We ran r2SCAN meta-GGA on an O atom (bonded to 2 In and 2 Zn; 3.71 Å from the defect) at an O vacancy holding two H (charge +2; as one H on metal and a hydroxyl; the missing O was bonded to 1 In and 3 Zn; nearest metals Zn at 2.0 Å, Zn at 2.0 Å, In at 2.1 Å, Zn at 2.4 Å and Zn at 3.6 Å) in amorphous mixed oxide of indium, gallium and zinc in the atomic proportions 1:1:2 (remark: such values missed their lab check; a learned potential made the glass) and found that its ¹⁷O quadrupolar coupling constant C_Q is -3.24 MHz and its EFG tensor asymmetry is 0.50.

We ran r2SCAN meta-GGA on an O atom (of a hydroxyl; neighbours Zn at 2.02 Å (which has 4 O), In at 2.10 Å (4 O), Zn at 2.34 Å (5 O); H at 1.009 Å; 1.01 Å from the defect) at interstitial H (charge -1; as a hydroxyl; nearest metals In at 2.5 Å, Zn at 2.7 Å, Zn at 2.7 Å, Zn at 2.7 Å and Zn at 2.7 Å) in amorphous In-Ga-Zn oxide (In:Ga:Zn = 1:1:4) (remark: such values missed their lab check; a learned potential made the glass; metals trap two of the electrons, and in HSE06 such forms are almost never as stable as charge +1; includes a lasting rearrangement of the glass; the sign means little, as η is near 1) and found that its ¹⁷O quadrupolar coupling constant C_Q is 4.69 MHz and its EFG tensor asymmetry is 0.89.

We ran HSE06 on r²SCAN geometries on an O atom (of a hydroxyl; neighbours Ga at 1.92 Å (which has 4 O), Zn at 2.01 Å (4 O), Zn at 2.18 Å (4 O); H at 0.985 Å; 0.98 Å from the defect) at interstitial H (charge +1; as a hydroxyl; nearest metals Ga at 2.4 Å, Zn at 2.5 Å, Ga at 2.7 Å, Ga at 2.8 Å and Zn at 2.8 Å) in amorphous Ga-Zn oxide (Ga:Zn = 2:1) (remark: such values missed their lab check; a learned potential made the glass) and found that its ¹⁷O quadrupolar coupling constant C_Q is -5.20 MHz and its EFG tensor asymmetry is 0.80.

We ran r2SCAN meta-GGA on an O atom (bonded to 4 In at 2.06 to 2.45 Å) (the higher in coupling of 2 such) in a-In₂O₃ (quenched sample no. 2, free of defects) (remark: such values missed their lab check; a learned potential made the glass) and found that its ¹⁷O quadrupolar coupling constant C_Q is 2.95 MHz and its EFG tensor asymmetry is 0.64.

When an O atom (of a hydroxyl; neighbours Zn at 1.99 Å (which has 4 O), Zn at 2.07 Å (4 O), Zn at 2.08 Å (5 O); H at 0.988 Å; 0.99 Å from the defect) at interstitial H (charge -1; as a hydroxyl; nearest metals Zn at 2.3 Å, Zn at 2.6 Å, Zn at 2.6 Å, In at 2.7 Å and Zn at 2.9 Å) in InGaZnO₄ (amorphous, quench rate = 3 K/ps) is calculated with HSE06 on r²SCAN geometries (remark: such values missed their lab check; a learned potential made the glass; metals trap two of the electrons, and in HSE06 such forms are almost never as stable as charge +1; includes a lasting rearrangement of the glass), the ¹⁷O quadrupolar coupling constant C_Q is -4.91 MHz and the EFG tensor asymmetry is 0.84.

We ran HSE06 on r²SCAN geometries on an O atom (bonded to 2 In, 1 Ga and 1 Zn; 3.32 Å from the defect) at interstitial H (charge -1; as a hydroxyl; nearest metals In at 2.3 Å, Zn at 2.5 Å, In at 2.6 Å, Zn at 2.8 Å and In at 2.9 Å) in amorphous mixed oxide of indium, gallium and zinc in the atomic proportions 4:2:3 (remark: such values missed their lab check; a learned potential made the glass; metals trap two of the electrons, and in HSE06 such forms are almost never as stable as charge +1; includes a lasting rearrangement of the glass) and found that its ¹⁷O quadrupolar coupling constant C_Q is -2.13 MHz.

We ran HSE06 on r²SCAN geometries on an O atom (bonded to 3 In; 2.08 Å from the defect) at interstitial H (charge -1; as a hydroxyl; nearest metals Zn at 2.3 Å, In at 2.4 Å, In at 2.7 Å, In at 2.8 Å and In at 3.0 Å) in amorphous mixed oxide of indium, gallium and zinc in the atomic proportions 3:1:2 (remark: such values missed their lab check; a learned potential made the glass; metals trap two of the electrons, and in HSE06 such forms are almost never as stable as charge +1; includes a lasting rearrangement of the glass) and found that its ¹⁷O quadrupolar coupling constant C_Q is 5.89 MHz.

When an O atom (bonded to 2 Ga and 1 Zn; 3.26 Å from the defect) at an O vacancy holding one H (charge +1; as H on metal; the missing O was bonded to 2 Ga and 1 Zn; nearest metals Ga at 1.9 Å, Zn at 1.9 Å, Ga at 2.4 Å, Ga at 3.7 Å and Zn at 3.9 Å) in amorphous mixed oxide of indium, gallium and zinc in the atomic proportions 1:3:2 is calculated with LAK on r²SCAN geometries (remark: such values missed their lab check; a learned potential made the glass), the ¹⁷O quadrupolar coupling constant C_Q is 5.02 MHz.

When an O atom (bonded to 3 In at 2.05 to 2.13 Å) in amorphous In-Ga oxide (In:Ga = 3:1) (defect-free, quenched sample 2) is calculated with LAK on r²SCAN geometries (remark: such values missed their lab check; a learned potential made the glass), the ¹⁷O quadrupolar coupling constant C_Q is 2.04 MHz.

When an O atom (bonded to 1 In, 1 Ga and 1 Zn; 3.34 Å from the defect) at an O vacancy holding one H (charge -1; as H on metal; the missing O was bonded to 2 Ga and 2 Zn; nearest metals Ga at 1.3 Å, Zn at 1.8 Å, Zn at 2.0 Å, Zn at 3.1 Å and Ga at 3.6 Å) in amorphous mixed oxide of indium, gallium and zinc in the atomic proportions 1:3:6 is calculated with LAK on r²SCAN geometries (remark: such values missed their lab check; a learned potential made the glass; metals trap two of the electrons, and in HSE06 such forms are almost never as stable as charge +1; includes a lasting rearrangement of the glass), the ¹⁷O quadrupolar coupling constant C_Q is 4.44 MHz.

When an O atom (bonded to 1 Ga and 3 Zn at 1.87 to 2.17 Å) in amorphous GaZnO_x (Ga/Zn = 1/2) (quenched sample no. 1, free of defects) is calculated with LAK on r²SCAN geometries (remark: such values missed their lab check; a learned potential made the glass), the ¹⁷O quadrupolar coupling constant C_Q is 1.99 MHz.

We ran HSE06 on r²SCAN geometries on an O atom (bonded to 2 In and 1 Ga; 3.54 Å from the defect) at interstitial H (charge -1; as a hydroxyl; nearest metals In at 2.4 Å, In at 2.7 Å, In at 2.7 Å, In at 2.8 Å and In at 3.0 Å) in amorphous InGaO_x (In/Ga = 1/2) (remark: such values missed their lab check; a learned potential made the glass; it may ionize in a larger cell; metals trap two of the electrons, and in HSE06 such forms are almost never as stable as charge +1; includes a lasting rearrangement of the glass) and found that its ¹⁷O quadrupolar coupling constant C_Q is -5.63 MHz.

When an O atom (bonded to 1 In, 1 Ga and 1 Zn; 3.51 Å from the defect) at an O vacancy holding one H (charge +1; as H on metal; the missing O was bonded to 1 In, 1 Ga and 1 Zn; nearest metals Ga at 1.8 Å, In at 2.0 Å, Zn at 2.8 Å, In at 3.4 Å and Zn at 3.7 Å) in amorphous In-Ga-Zn oxide (In:Ga:Zn = 5:1:6) is calculated with LAK on r²SCAN geometries (remark: such values missed their lab check; a learned potential made the glass), the ¹⁷O quadrupolar coupling constant C_Q is 3.85 MHz.

We ran HSE06 on r²SCAN geometries on an O atom (bonded to 1 In and 2 Ga; 2.76 Å from the defect) at an O vacancy holding one H (charge -1; as H on metal; the missing O was bonded to 3 In; nearest metals In at 1.6 Å, In at 2.1 Å, Ga at 3.1 Å, In at 3.5 Å and In at 3.6 Å) in amorphous InGaO_x (In/Ga = 1/1) (remark: such values missed their lab check; a learned potential made the glass; it may ionize in a larger cell; metals trap two of the electrons, and in HSE06 such forms are almost never as stable as charge +1) and found that its ¹⁷O quadrupolar coupling constant C_Q is 6.38 MHz.

When an O atom (bonded to 4 In; 3.02 Å from the defect) at an O vacancy holding two H (charge 0; as two H on metals; the missing O was bonded to 2 In and 2 Zn; nearest metals In at 2.1 Å, Zn at 2.2 Å, Zn at 2.3 Å, In at 2.3 Å and Zn at 3.3 Å) in amorphous InZnO_x (In/Zn = 2/1) is calculated with HSE06 on r²SCAN geometries (remark: such values missed their lab check; a learned potential made the glass), the ¹⁷O quadrupolar coupling constant C_Q is -2.38 MHz.

We ran LAK on r²SCAN geometries on an O atom (bonded to 1 In, 1 Ga and 2 Zn; 3.33 Å from the defect) at an O vacancy holding two H (charge 0; as two H on metals; the missing O was bonded to 3 Ga; nearest metals Ga at 1.8 Å, Ga at 2.0 Å, Ga at 2.4 Å, Ga at 2.8 Å and Zn at 3.2 Å) in amorphous In-Ga-Zn oxide (In:Ga:Zn = 1:4:1) (remark: such values missed their lab check; a learned potential made the glass) and found that its ¹⁷O quadrupolar coupling constant C_Q is -2.78 MHz.

We ran LAK on r²SCAN geometries on an O atom (bonded to 3 Ga; 3.61 Å from the defect) at interstitial H (charge -1; as a hydroxyl; nearest metals Ga at 2.5 Å, Ga at 2.6 Å, Ga at 2.6 Å, Ga at 2.7 Å and Ga at 3.0 Å) in a-Ga₂O₃ (remark: such values missed their lab check; a learned potential made the glass; metals trap two of the electrons, and in HSE06 such forms are almost never as stable as charge +1) and found that its ¹⁷O quadrupolar coupling constant C_Q is 4.01 MHz.

When an O atom (bonded to 3 In and 1 Zn; 3.09 Å from the defect) at interstitial H (charge +1; as a hydroxyl; nearest metals Ga at 2.3 Å, Ga at 2.4 Å, Ga at 2.6 Å, Zn at 2.7 Å and In at 2.7 Å) in amorphous In-Ga-Zn oxide (In:Ga:Zn = 2:2:1) is calculated with LAK on r²SCAN geometries (remark: such values missed their lab check; a learned potential made the glass), the ¹⁷O quadrupolar coupling constant C_Q is 1.34 MHz.

We ran r2SCAN meta-GGA on an O atom (bonded to 1 In and 2 Ga; 2.68 Å from the defect) at an O vacancy holding two H (charge 0; as two H on metals; the missing O was bonded to 1 In, 2 Ga and 1 Zn; nearest metals Zn at 1.9 Å, Ga at 2.0 Å, In at 2.2 Å, Ga at 3.0 Å and Ga at 3.2 Å) in amorphous In-Ga-Zn oxide (In:Ga:Zn = 1:2:1) (remark: such values missed their lab check; a learned potential made the glass; includes a lasting rearrangement of the glass) and found that its ¹⁷O quadrupolar coupling constant C_Q is 5.43 MHz and its EFG tensor asymmetry is 0.68.

We ran LAK on r²SCAN geometries on an O atom (bonded to 4 Zn; 3.93 Å from the defect) at interstitial H (charge -1; as a hydroxyl; nearest metals Zn at 2.3 Å, Zn at 2.3 Å, Zn at 2.6 Å, Zn at 2.7 Å and Zn at 2.9 Å) in amorphous InZnO_x (In/Zn = 1/5) (remark: such values missed their lab check; a learned potential made the glass; it may ionize in a larger cell; metals trap two of the electrons, and in HSE06 such forms are almost never as stable as charge +1) and found that its ¹⁷O quadrupolar coupling constant C_Q is -1.68 MHz.

We ran HSE06 on r²SCAN geometries on an O atom (bonded to 1 In, 1 Ga and 1 Zn; 2.99 Å from the defect) at interstitial H (charge -1; as a hydroxyl; nearest metals In at 2.4 Å, Zn at 2.6 Å, In at 2.8 Å, In at 2.8 Å and In at 3.1 Å) in amorphous mixed oxide of indium, gallium and zinc in the atomic proportions 4:1:1 (remark: such values missed their lab check; a learned potential made the glass; metals trap two of the electrons, and in HSE06 such forms are almost never as stable as charge +1; includes a lasting rearrangement of the glass) and found that its ¹⁷O quadrupolar coupling constant C_Q is 4.41 MHz.

When an O atom (bonded to 2 In and 1 Zn at 2.06 to 2.18 Å) in amorphous mixed oxide of indium, gallium and zinc in the atomic proportions 2:1:1 (quenched sample no. 2, free of defects) is calculated with r2SCAN meta-GGA (remark: such values missed their lab check; a learned potential made the glass), the ¹⁷O quadrupolar coupling constant C_Q is 2.10 MHz and the EFG tensor asymmetry is 0.29.

We ran r2SCAN meta-GGA on an O atom (bonded to 3 In; to 4 In without the defect; 2.76 Å from the defect) at an O vacancy holding two H (charge +2; as one H on metal and a hydroxyl; the missing O was bonded to 2 In and 2 Zn; nearest metals Zn at 1.8 Å, Zn at 2.3 Å, In at 2.5 Å, In at 2.6 Å and Zn at 2.8 Å) in amorphous In-Zn oxide (In:Zn = 1:3) (remark: such values missed their lab check; a learned potential made the glass) and found that its ¹⁷O quadrupolar coupling constant C_Q is 4.20 MHz and its EFG tensor asymmetry is 0.87.

When an O atom (bonded to 3 In and 1 Zn; 2.63 Å from the defect) at an O vacancy holding two H (charge +2; as one H on metal and a hydroxyl; the missing O was bonded to 4 In; nearest metals In at 1.9 Å, In at 2.2 Å, In at 2.3 Å, In at 2.3 Å and Zn at 3.5 Å) in amorphous InZnO_x (In/Zn = 1/1) is calculated with LAK on r²SCAN geometries (remark: such values missed their lab check; a learned potential made the glass; the sign means little, as η is near 1), the ¹⁷O quadrupolar coupling constant C_Q is -1.15 MHz.

When an O atom (bonded to 1 In and 2 Ga; 3.05 Å from the defect) at an O vacancy (charge 0; the missing O was bonded to 3 In; nearest metals In at 1.7 Å, In at 1.8 Å, In at 2.2 Å, In at 3.2 Å and Ga at 3.6 Å) in amorphous mixed oxide of indium, gallium and zinc in the atomic proportions 3:1:1 is calculated with LAK on r²SCAN geometries (remark: such values missed their lab check; a learned potential made the glass), the ¹⁷O quadrupolar coupling constant C_Q is 3.37 MHz.

When an O atom (bonded to 2 In and 2 Zn at 1.95 to 2.19 Å) in amorphous mixed oxide of indium, gallium and zinc in the atomic proportions 3:2:1 (quenched sample no. 1, free of defects) is calculated with r²SCAN with semicore states (remark: such values missed their lab check; a learned potential made the glass), the ¹⁷O quadrupolar coupling constant C_Q is 1.61 MHz.